transition-state theory on optB88-vdW//r2SCAN+rVV10 run on amorphous Si3N4, surface groups: 4.3 NH2/nm² + 4.3 NH/nm², reaction Mo(CO)6 → MoC6O6(NH2)* (in which the surface's Si-N bond parts, with what it took from the surface in brackets) at a full inhibitor layer of trichloro(propyl)silane (bound by Si(nPr)Cl3 + H* → SiC3H7Cl2* + HCl; 2.6 per nm²), 1.16 nm² surface unit cell, gas-phase pressure of 10 Pa (remark: not checked against measurements; a higher saddle may lie on the way; an unconfirmed saddle; its edge-sharing tetrahedra may be unusually reactive; one patch of a glass that a learned potential made; the slab has a lower form; with estimated vibrations) finished: base-10 logarithm of the unimolecular rate constant from the adsorbed state in s⁻¹ at 250 °C = -19.7
transition-state theory on ωB97M-V//r2SCAN+rVV10 run on amorphous SiO2 film surface with an areal OH density of 4.1/nm², reaction [C11H19O2]* + Hf(NMe2)4 → NMe2* + [C11H19O2]Hf(NMe2)3* (Hf(NMe2)4 = tetrakis(dimethylamido)hafnium) at a full inhibitor layer of 2,2,6,6-tetramethyl-3,5-heptanedione (enol) (bound by Hthd + OH* → C11H19O2* + H2O; 1.4 per nm²), less one molecule per cell,, 1.45 nm² surface unit cell, gas-phase pressure of 10 Pa (remark: not checked against measurements; from a constrained structure, not a true saddle; one patch of a glass that a learned potential made; the slab has a lower form; with estimated vibrations) finished: base-10 logarithm of the unimolecular rate constant from the adsorbed state in s⁻¹ at 250 °C = -5.7